First-principles data

| crystal | symmetry | functional | remark | formation energy [eV/atom] | experiment |
|---|---|---|---|---|---|
| K₂SnZn₂Te₄ | #12 | DFT (LDA) | - | -0.6 | - |
| Mg₃Hg₂Se₅ | #119 | SCAN | - | -0.9 | - |
| SrGa3Si | I4mm | LAK | - | -0.3 | - |
| KBrCl2 | P63/mmc | DFT (LDA) | - | -1.3 | - |
| LuInS2 | R3m | N12 | - | -1.2 | - |
| Ga₂S₂Se | #44 | DFT (LDA) | - | -0.7 | - |
| BaCuZn₂ | #160 | DFT (r2SCAN) | - | -0.2 | - |
| PtAlSi | #216 | RPA@r2SCAN | - | -0.7 | - |
| Ti3WO8 | Immm | r2SCAN+D3(BJ)-ATM | - | -3.0 | - |
| Ti₆Ga₂C | #123 | DFT (PBEsol) | - | -0.5 | - |
| MgSeO₄ | #63 | hybrid DFT (HSE06) | doubtful: it includes the strain energy of another functional's geometry | -1.5 | MgSeO4 (phase not stated): formation enthalpy -968.51 kJ/mol (298 K) |
| PdAuSn2 | P-3m1 | DFT (PBEsol) | - | -0.4 | - |
| MgZn₅Se₆ | #25 | PBEsol+D3(BJ) | doubtful: it includes the strain energy of another functional's geometry | -0.7 | - |
| TaRhCoCu | #216 | hybrid DFT (HSE06) | - | -0.2 | - |
| RbAgSb₂S₄ | #5 | DFT (PBEsol) | - | -0.4 | - |
| ZnCu₇ | #225 | DFT (r2SCAN) | - | 0.0 | - |
| Cu₂AgZn | #123 | PET-OMat-S (machine-learned potential) | - | 0.0 | - |
| Cu₂InBTeSe₃ | #1 | DFT (r2SCAN) | - | -0.3 | - |
| Al₆As₅Sb | #115 | DFT (LDA) | doubtful: it includes the strain energy of another functional's geometry | -0.4 | - |
| SnSi₁₃ | #160 | DFT (LDA) | doubtful: it includes the strain energy of another functional's geometry | 0.1 | - |
| PbGe₂Br₆ | #12 | rVV10 | - | -1.0 | - |
| Pb₂CdTeO₆ | #225 | mBEEF | - | -1.2 | - |
| OsRuSe₄ | #14 | DFT (PBEsol) | - | -0.4 | - |
| In₂Ga₂AsBi₃ | #25 | PET-OMat-S (machine-learned potential) | - | 0.0 | - |